Computed values

- tetragonal Rb2ScAlF4Cl4 in I4/mmm, #139: PBEsol hole effective mass (harmonic mean over directions) 1.561 m0, isotropic shear modulus μ (Hill approximation) 28.29 GPa, aggregate Young's modulus Y (VRH) 71.31 GPa, highest zone-center phonon frequency of the computed cell 571.1 cm^-1, energy of mixing ΔE_mix (reference states: RbScF2Cl2 and RbAlF2Cl2, both in space group P4/mmm) -12.74 meV atom⁻¹, polycrystalline Poisson's ratio ν (Hill average) 0.260
- cubic PtIn2 in Fm-3m, #225, gold incorporated on the indium sublattice (Au(In)), 1 in 16: WC DOS near EF (about ±0.4 eV) 0.394 states/eV per atom
- tetragonal VCr3 in P4/mmm, #123, neutral oxygen interstitial (O(i)), 32-atom cell: PBEsol DOS near EF (about ±0.4 eV) 0.664 states/eV per atom
- rhombohedral Rh3In3Ga in R-3m, #166: N12 DOS near EF (about ±0.4 eV) 0.516 states/eV per atom
- Cs2RbFeF6 in Fm-3m: EV93 computed band gap 1.90 eV
- triclinic Pb6TeSe3Br4 in P1, #1: PBEsol hole effective mass (harmonic mean over directions) 0.480 m0, energy of mixing ΔE_mix (reference states: Pb3Te2Br2 and Pb3Se2Br2, both in space group C2/m) 3.761 meV atom⁻¹
- tetragonal ordered Ni3In0.5Ga0.5 in P4/mmm, #123: PBEsol magnetic moment per atom 0.17 μB per atom
- hexagonal silver iodide in P63mc, #186, neutral silver vacancy (V(Ag)) (site 2 of 2), 32-atom cell, I-rich: r2SCAN+D3(BJ)-ATM (remark: doubtful: it includes the strain energy of another functional's geometry) ΔEf -0.01 eV